Simulation summary

## gas-phase reaction cod → cyclo[CH2CHCHCH2CHCHCHCH] + H2, cod: 1,5-cyclooctadiene
PBE0-D3(BJ) results
abs(ν_imag) at the TS: 1016 1/cm
C-H separation at the saddle point for the dissociating bond: 1.654 Å
TS distance of the nascent H–H bond: 0.896 Å

## the product complex of the gas-phase reaction WCl5 + Si(NH2)4 → W(NH2)Cl4 + SiCl(NH2)3, doublet; second reactant: a molecular model of an amino group; surface modeled: silicon nitride
ωB97M-V//ωB97X-D3(BJ) results
remark: not checked against measurements; strong spin-orbit coupling is left out
relative enthalpy at 298 K (vs. separated reactants): -149.7 kJ mol⁻¹

## the aqueous cleavage of the Si-N bond of Si(NH2)2F-NHSiH3 (a cluster model of silicon nitride) by HF2⁻, no further explicit waters, etchant at 1 mol/L, associative path
DLPNO-CCSD(T)/CBS//B3LYP-D4 plus ωB97M-V/SMD solvation results
remark: this method missed its lab check; probably overstates the barrier, as another protonated group would leave first; with so few waters the separated reactants lie too high, so the etchant seems too reactive; ωB97M-V's Si-N barriers are far below those from measured etch rates
ΔG‡(25 °C, largest rise from reactants or any earlier minimum, incl. off-path): 47.1 kJ mol⁻¹
common logarithm of the transition-state theory (TST) rate per bond per second in 1 molar etchant at 25 °C: 4.5

## the gas-phase dissociation WFCl5 → WFCl4 + Cl
PBE0-D3(BJ)//ωB97X-D3(BJ) results
remark: not checked against measurements
bond strength (BDE, 0 K): 2.27 eV

## dissociation step *AlH(CH3) → *AlH + *CH3 on the (110) facet of NiAl terminated by both Al and Ni
harmonic transition-state theory on r2SCAN+rVV10//rev-vdW-DF2 results
remark: the same calculation in rev-vdW-DF2 missed its lab check on barriers
log₁₀ of the forward rate constant kf (s⁻¹) at 200 °C: 0.5
log₁₀ of the forward rate constant kf (s⁻¹) at 300 °C: 2.4
log₁₀ of the forward rate constant kf (s⁻¹) at 400 °C: 3.8
lg(k_rev/s⁻¹) at 300 °C, site-normalised, unit coverages: 10.3

## single gold adatom on a suspended hexagonal SiO2 bilayer without defects
RPBE on r2SCAN+rVV10 geometries results
remark: not checked against measurements; a trap on the path costs more to leave
ΔE‡ for passage through the sheet, relative to the landing site: 1.11 eV

## fcc Cu Σ3(112)[1-10] symmetrical tilt grain boundary with Cl solute, 1 solute atom per 0.63 nm²
r2SCAN results
remark: only its sign was checked against measurements
Rice-Wang strengthening energy per solute atom (positive = strengthening, negative = embrittling), solute in its most stable site on either fracture surface: -3.46 eV
ΔW_sep (solute at its lowest-energy fracture-surface site): -0.89 J/m2

## the gas-phase dissociation SiS → Si + S
PBE0-D3(BJ)//ωB97X-D3(BJ) results
remark: not checked against measurements
bond strength (BDE, 0 K): 6.16 eV

## amorphous HfO2 on amorphous In3GaZn2O8, O atom (bonded to 3 Hf at 2.04 to 2.16 Å; 6.0 Å into the amorphous HfO2 from the interface) in a stack
PBEsol ΔSCF on HSE06 geometries results
remark: atoms' shifts narrowly missed their lab check; one small model of the interface; includes this model's interface dipole
O 1s core-electron binding energy shift (ΔCEBE), with the a-In3GaZn2O8 interior average set to zero: -0.47 eV
O 1s binding energy shift without final-state screening, measured from the average line inside the amorphous In3GaZn2O8: -0.66 eV
ΔBE(O 1s) from final-state screening (vs. a-In3GaZn2O8 interior average): 0.19 eV

## amorphous multicomponent oxide with In, Ga and Zn cations in a mole ratio of 2:1:1, In atom (bonded to 5 O; 3.47 Å from the defect) at interstitial H (charge -1; as H on metal; nearest metals In at 1.9 Å, In at 1.9 Å, In at 2.9 Å, Zn at 3.3 Å and Ga at 3.4 Å)
HSE06 on r2SCAN geometries results
remark: such values missed their lab check, which had only other elements; a learned potential made the glass; usually not the lowest form at this charge; the sign means little, as η is near 1
¹¹⁵In NMR quadrupolar coupling parameter C_Q: -114 MHz

## AlRu (space group Pm-3m), zinc atom occupying an aluminum lattice site
r2SCAN results
net Bader charge of zinc: 0.30 e
local magnetic moment on Zn: 0.0 μB
V_rel: 0.1 Å3
d_min(Zn-Ru): 2.58 Å
d_min(Zn-Al): 2.99 Å

## gas-phase dissociative electron attachment e⁻ + SiEt2Cl → SiEt2⁻ + Cl
r2SCAN-D4//ωB97X-D3(BJ) results
remark: not checked against measurements
thermodynamic threshold energy at 0 K: 3.35 eV

## chlorine interstitial defect in a-Ga-Zn-O, Ga/Zn = 2/1, relative to ½Cl2 with EF at the conduction band minimum, for a site whose q = -1 configuration is chloride, Cl bridging Zn at 2.29 Å and Ga at 2.42 Å
DD-PBE0 results
remark: a learned potential made the glass; not checked against measurements; one site in one model
ΔEf (charge -1): -1.71 eV

## gaseous CoCl2(NH2), name: amidodichlorocobalt
r2SCAN-D4//ωB97X-D3(BJ) results
remark: not checked against measurements; not a one-electron transition, so may not be a spectrum's first strong band
anion vertical electron detachment energy (VEDE): 3.22 eV

## tetragonal (P42/nmc) phase of ZrO2 doped with Mg on 6.25% of cation sites, with 3.12% of the O sites vacant for charge compensation, in-plane cell vectors of the polar phase's (111) plane scaled by -2% biaxial strain, own orientation of lowest energy, one special quasi-random Zr30Mg2O62 cell
PBEsol results
remark: not checked against measurements
average ion-clamped dielectric constant ε∞: 5.39

## gas-phase EI fragmentation BiBr2 + e⁻ → [BiBr]⁺ + Br + 2e⁻
ωB97M-V//ωB97X-D3(BJ) results
remark: not checked against measurements
thermodynamic threshold energy at 0 K: 10.23 eV

## gaseous AlMe(NH2), name: amido(methyl)aluminium
ωB97M-V without VV10//ωB97X-D3(BJ) results
remark: not checked against measurements
mean electronic polarisability at zero frequency: 9.50 Å3

## diamond-cubic Ge, substitutional lead impurity, uncharged defects at 1E20/cm3, 300 K, relaxation-time approx.
PBEsol (partly with r2SCAN force constants) + T-matrix and Boltzmann transport results
remark: the same calculation in r2SCAN missed its lab check; the host's gap nearly or wholly closes in this functional
frequency below which phonons contribute 50% of κL: 0.95 THz
MFP at the 50% point of the phonon thermal conductivity accumulation function: 560 nm

## product complex for Al(CH3)3 + SiF(OSiH3)3 → Al(CH3)2F + Si(CH3)(OSiH3)3 in the gas phase, singlet; second reactant: a molecular model of a fluoride; surface modeled: silica
PW6B95-D3(BJ)//ωB97X-D3(BJ) results
remark: not checked against measurements
relative enthalpy at 298 K (vs. separated reactants): -146.0 kJ mol⁻¹

## Rh (space group Fm-3m), 1/2⟨110⟩ dislocation of edge character, b ∥ ⟨110⟩ with b = 1/2⟨110⟩, ξ ∥ ⟨112⟩, (111) glide plane, periodic array of dipoles with cores spaced 24 Å
RPBE on PBEsol geometries results
remark: not checked against measurements
E_core + Eel per unit length of dislocation: 1.349 eV/Å

## the gas-phase dissociative electron attachment e⁻ + SeCl(NHMe) → Se(NHMe)⁻ + Cl
B2GP-PLYP-D3(BJ)//ωB97X-D3(BJ) results
remark: not checked against measurements
thermodynamic threshold energy at 0 K: 1.19 eV

## InGaZnO4 in the amorphous phase, O atom (neighbours Ga at 1.92 Å (which has 4 O), Zn at 1.97 Å (4 O), In at 2.13 Å (5 O), Zn at 2.25 Å (5 O); 2.48 Å from the defect) at an O vacancy (charge 0; the missing O was bonded to 3 In and 1 Ga; nearest metals Ga at 1.8 Å, In at 2.0 Å, In at 2.3 Å, In at 2.6 Å and Ga at 3.6 Å), broadening width 1 eV, energies corrected to reproduce the experimental peak in ZnO
LAK with a full core hole on r2SCAN geometries results
remark: such values missed their lab check; a learned potential made the glass; it may ionize in a larger cell
onset energy of the oxygen K-edge NEXAFS spectrum at the 0.25 Mb level: 531.49 eV
center of gravity of the O K-edge absorption from 528 to 548 eV: 538.59 eV
O K-edge XAS peak position (1st of 2 peaks): 534.1 eV
energy of the 2nd of 2 peaks in the O K-edge XANES: 540.4 eV

## amorphous SiO2 surface with an OH density of 4.1 nm⁻², reaction OH* + imidazole → N2C3H3* + H2O, in-plane cell area 1.45 nm², pressure of the gas 10 Pa
transition-state theory on r2SCAN+rVV10 results
remark: this method missed its lab check on sticking probabilities; one patch of a glass that a learned potential made; the adsorbed and transition states count from slightly different forms of the surface; the reference surface relaxed to a lower form; the slab has a lower form
Arrhenius activation energy for reaction from the adsorbed state (250 °C): 1.99 eV
base-10 logarithm of the Arrhenius A factor for reaction from the adsorbed precursor state in s⁻¹ at 250 °C: 11.4
log10 of the rate constant from the adsorbed state in s⁻¹ at 250 °C: -7.8

## Sn-doped 3C-SiC (F-43m) with 3.12% of the C sites substituted (1.5×10²¹ cm⁻³), periodically doped with neutral impurities, r2SCAN cell parameters from before doping, excluding SOC
TASK on r2SCAN geometries results
remark: not checked against measurements
ΔEC on doping (host-core aligned): -0.033 eV
spectral weight retained by the conduction band edge: 95 %
Sn share of the CB edge: 3.7 %